DFT results

Task: estimate the HSE06 result for Fe3B4 in Immm.
Answer: average DOS within approximately ±0.4 eV of the Fermi level 0.197 states/eV per atom, DOS spin polarization near E_F -42.88 % and maximum local spin moment 3.333 Bohr magnetons

Q: What does optB86b-vdW give for AuSrAs in P-6m2?
A: The average DOS within approximately ±0.4 eV of the Fermi level is 0.176 states/eV per atom.

Q: What does LDA give for C substituting for N in Ti3ZnN in Cmcm (1 in 6)?
A: The average DOS within approximately ±0.4 eV of the Fermi level is 0.744 states/eV per atom.

Task: estimate the SCAN+rVV10 result for AuBa2S3 in C2/m.
Answer: average DOS within approximately ±0.4 eV of the Fermi level 0.090 states/eV per atom

Q: What does MS-B86bl give for Si substituting for C (next to 3 Ti and 3 V) in Ti5V3C2N2 in Cm (1 in 4)?
A: The average DOS within approximately ±0.4 eV of the Fermi level is 0.623 states/eV per atom.

Q: What does SG4 give for a Si substitutional on Au in δ-SnAu (on 1 of 16 sublattice sites)?
A: The average DOS within approximately ±0.4 eV of the Fermi level is 0.368 states/eV per atom.

Q: What does mBEEF give for NbTiY2Si2 in P-4m2?
A: The average DOS within approximately ±0.4 eV of the Fermi level is 0.658 states/eV per atom, the DOS spin polarization near E_F is 22.16 % and the maximum local spin moment is 0.232 Bohr magnetons.

Q: What does PBEsol give for a Eu substitutional on Sr in La4Sr in I4/mmm (on 1 of 5 sublattice sites)?
A: The average DOS within approximately ±0.4 eV of the Fermi level is 1.658 states/eV per atom, the DOS spin polarization near E_F is 8.62 %, the total spin moment per cell is 7.288 Bohr magnetons and the maximum local spin moment is 7.078 Bohr magnetons.